Simulation summary

Q: What does HSE give for Y2V2O7 (Fd-3m)?
A: The density of states within about 0.4 eV of the Fermi energy is 0.000 states/eV per atom and the maximum atom-resolved spin moment is 0.885 μB.

Q: What does r2SCAN+SOC give for barium-site zirconium (7-fold site) in Ba3Zn3Ga (No. 2) (1/12 substitution)?
A: The density of states within about 0.4 eV of the Fermi energy is 0.749 states/eV per atom.

Task: estimate the r2SCAN+SOC result for La substituting for Ba in BaSbAs (P21/m) (1 in 8).
Answer: density of states within about 0.4 eV of the Fermi energy 0.272 states/eV per atom

Q: What does HISS give for platinum-site rhenium (10-fold site) in Pt3Ge2 (No. 63) (1/18 substitution)?
A: The density of states within about 0.4 eV of the Fermi energy is 0.303 states/eV per atom.

Q: What does OFR2 give for Ta2NbO6 (P42/mnm)?
A: The density of states within about 0.4 eV of the Fermi energy is 0.298 states/eV per atom.

Q: What does BEEF-vdW give for Zr3Ta3Ir2 (No. 155)?
A: The density of states within about 0.4 eV of the Fermi energy is 0.851 states/eV per atom and the enthalpy of mixing ΔH_mix from the Pm-3n end members Zr3Ir and Ta3Ir is 53.10 meV/atom.

Q: What does LDA give for PtAuPdCu3 (No. 139)?
A: The density of states within about 0.4 eV of the Fermi energy is 0.476 states/eV per atom.

Task: estimate the HISS result for Hf3Zr4TiN8 (Cm).
Answer: density of states within about 0.4 eV of the Fermi energy 0.283 states/eV per atom

Task: estimate the GGA-PBEsol result for silver-site cadmium in NiAgCu2In2 (No. 156) (1/6 substitution).
Answer: density of states within about 0.4 eV of the Fermi energy 0.332 states/eV per atom

Task: estimate the LDA result for aluminum-site lead (site 1 of 3) in Mg5Al9 (No. 166) (1/36 substitution).
Answer: density of states within about 0.4 eV of the Fermi energy 0.404 states/eV per atom

Task: estimate the HSE result for a neutral copper-on-zirconium antisite defect in ZrAuCu4 (No. 216) (24-atom simulation cell).
Answer: density of states within about 0.4 eV of the Fermi energy 0.339 states/eV per atom

Q: What does r2SCAN+SOC give for ScZr3Zn8 (No. 156)?
A: The density of states within about 0.4 eV of the Fermi energy is 0.870 states/eV per atom.

Q: What does HSE give for tungsten-site rhenium in WAl5 (No. 182) (25% Re-doped)?
A: The density of states within about 0.4 eV of the Fermi energy is 0.165 states/eV per atom.

Task: estimate the HSE result for Hf5Te8 (No. 12).
Answer: density of states within about 0.4 eV of the Fermi energy 0.369 states/eV per atom

Q: What does r²SCAN give for ScPdAg (No. 63)?
A: The density of states within about 0.4 eV of the Fermi energy is 0.457 states/eV per atom.

Task: estimate the GGA-PBEsol result for Ni4Au2Cu3 (C2/m).
Answer: density of states within about 0.4 eV of the Fermi energy 1.243 states/eV per atom, spin polarization ratio near the Fermi energy -21.41 % and maximum atom-resolved spin moment 0.246 μB